Simulation summary

Q: What does PBEsol give for Ba2PtFeZn6 (space group Fm-3m) (at 8 GPa)?
A: The mean density of states in a window of roughly ±0.2 eV centred on EF is 0.483 states/eV per atom.

Task: estimate the PBEsol result for NbCr3C4 (space group Pm-3m) (biaxial ε∥ = -3%, (001) plane).
Answer: strain energy per atom 33.93 meV atom⁻¹ and average in-plane stress (tensile positive) -22.45 GPa

Task: estimate the HISS result for Ni5PbAs (space group P4/mmm).
Answer: V/N 12.9 A^3/atom

Q: What does HSE06 give for TaNiB (space group Cmcm) (under an applied pressure of 8 GPa)?
A: The V/N is 10.6 A^3/atom.

Q: What does rMS-RPBEl give for In3Al2N2Sb3 (space group R3m)?
A: The enthalpy of formation is 0.19 eV/atom.

Task: estimate the PBEsol+SOC result for Mn2NiGa3 (space group P4/mmm).
Answer: net magnetization 0.74 μB/atom

Q: What does PBEsol give for Cu2CdHfSe4 (space group I-42m) (-0.5% [001] uniaxial strain)?
A: The V/N is 23.7 A^3/atom.

Q: What does PET-MAD-S 1.6 (machine-learned potential) give for PdSi2 (space group Fm-3m)?
A: The enthalpy of formation is -0.14 eV/atom.

Q: What does LDA give for manganese diboride (space group P6/mmm) (+2.4% axial strain along [0001] at fixed cross-section)?
A: The net magnetization is 0.00 μB/atom.
In the lab, unstrained MnB2 (AlB2 type, P6/mmm) shows a saturation moment per atom of 0.0833 μB (bulk magnetic measurements).

Task: estimate the DD-RSH-CAM result for Rb3K2LiP2 (space group R-3m).
Answer: calculated lowest direct bandgap 2.001 eV

Task: estimate the MS0 result for Pt3Ni3GeSi2 (space group I-4m2) (under an applied pressure of 4 GPa).
Answer: mean density of states in a window of roughly ±0.2 eV centred on EF 0.309 states/eV per atom

Task: estimate the HSE06 result for cadmium hafnate (space group R-3).
Answer: enthalpy of formation -2.67 eV/atom